Computed values

GaMoN2 (#156) by r2SCAN => density 6.926 g/cm³, mean distance to the nearest neighbour 1.942 Å, lattice constant a 3.030 Å, lattice constant c 5.838 Å, mean distance from the Ga site to its 4 nearest neighbours 1.909 Å
V3Ta2HfC6 (#123) by r2SCAN => density 10.21 g/cm³, mean distance to the nearest neighbour 2.164 Å, lattice constant a 3.091 Å, lattice constant c 13.03 Å, mean distance from the V site to its 6 nearest neighbours 2.181 Å